Computed values

transition-state theory on r²SCAN+rVV10 predicts that the reaction [C6H6N]* + WCl5 → Cl* + [C6H6N]WCl4 at a full inhibitor layer of aniline (bound by aniline → C6H6N* + ½ H2; 4.5 per nm²) on clean TiN(100) (1.78 nm² cell, gas at 10 Pa) (remark: not checked against measurements; from a constrained structure, not a true saddle; in the adsorbed product the ligand only bridges to the surface; its electronic state is in doubt; the adsorbed precursor is ionized, so this holds only at about one per cell; the separated products may be too high; the top may be a constrained point on the way into the layer; with estimated vibrations) has a log10 of the net rate per site in s⁻¹ at 250 °C, for this reaction in the absence of competing ones of -11.7, a log10 of the net rate per site in s⁻¹ at 400 °C, for this reaction in the absence of competing ones of -9.6 and a log10 of the net rate per site in s⁻¹ at 550 °C, for this reaction in the absence of competing ones of -8.2.
transition-state theory on ωB97M-V//r²SCAN+rVV10 gives the reaction O-[C6H12BO2]* + HfCl4 → O-HfCl3* + [C6H12BO2]Cl at a full inhibitor layer of pinacolborane (bound by HBpin + H* → BC6H12O2* + H2; 3.3 per nm²), less one molecule per cell, on amorphous HfO<sub>2</sub> surface bearing 6.7 OH groups per nm² (1.19 nm² cell, gas at 10 Pa) (remark: not checked against measurements; one patch of a glass that a learned potential made; with estimated vibrations) a log10 of the net rate per site in s⁻¹ at 150 °C, for this reaction in the absence of competing ones of -4.0, a log10 of the net rate per site in s⁻¹ at 250 °C, for this reaction in the absence of competing ones of -3.1 and a log10 of the net rate per site in s⁻¹ at 350 °C, for this reaction in the absence of competing ones of -2.7.
transition-state theory on r²SCAN+rVV10 predicts that the reaction O-[C5H10F3Si]* + MoCl5 → O-MoCl4* + [C5H10F3Si]Cl at a full inhibitor layer of (dimethylamino)dimethyl(3,3,3-trifluoropropyl)silane (bound by SiMe2(C2H4CF3)(NMe2) + H* → SiC5H10F3* + C2H7N; 2.1 per nm²) on amorphous SiO<sub>2</sub> surface bearing 4.1 OH groups per nm² (1.45 nm² cell, gas at 10 Pa) (remark: not checked against measurements; one patch of a glass that a learned potential made; the slab has a lower form; with estimated vibrations) has a log10 of the net rate per site in s⁻¹ at 250 °C, for this reaction in the absence of competing ones of -16.8, a log10 of the net rate per site in s⁻¹ at 400 °C, for this reaction in the absence of competing ones of -13.2 and a log10 of the net rate per site in s⁻¹ at 550 °C, for this reaction in the absence of competing ones of -10.9.
transition-state theory on optB88-vdW//r²SCAN+rVV10 gives the reaction Cu(dmap)2 → C10H23CuN2O2* + H* (by C-H scission; Cu(dmap)2 = bis(1-dimethylamino-2-propoxo)copper) on Cu(111) (clean surface) (1.48 nm² cell, gas at 10 Pa) (remark: r2SCAN+rVV10 missed its lab check on sticking probabilities; a lower, reacted state exists; assumes that the H is carried off; with estimated vibrations) a log10 of the net rate per site in s⁻¹ at 150 °C, for this reaction in the absence of competing ones of 1.3, a log10 of the net rate per site in s⁻¹ at 250 °C, for this reaction in the absence of competing ones of 3.4, a log10 of the net rate per site in s⁻¹ at 350 °C, for this reaction in the absence of competing ones of 4.1 and a log10 of the net rate per site in s⁻¹ at 450 °C, for this reaction in the absence of competing ones of 4.1.
transition-state theory on rev-vdW-DF2//r²SCAN+rVV10 predicts that the reaction HfCpCl3 → Hf(C5H5)Cl2* + Cl* (HfCpCl3 = trichloro(cyclopentadienyl)hafnium) at a full inhibitor layer of butanethiol (bound by BuSH → C4H9S* + ½ H2; 6.1 per nm²) on W(110) (clean surface) (1.48 nm² cell, gas at 10 Pa) (remark: not checked against measurements; from a constrained structure, not a true saddle; its electronic state is in doubt; the final products' energy is unknown; with estimated vibrations) has a log10 of the net rate per site in s⁻¹ at 150 °C, for this reaction in the absence of competing ones of -66.5, a log10 of the net rate per site in s⁻¹ at 250 °C, for this reaction in the absence of competing ones of -54.2 and a log10 of the net rate per site in s⁻¹ at 350 °C, for this reaction in the absence of competing ones of -45.7.